First-principles data

tetragonal V₅Mn₄Ir (P4/mmm, no. 123)
functional: r2SCAN
distance between the nearest vanadium and manganese atoms: 2.57 Å
distance between the nearest vanadium and iridium atoms: 2.65 Å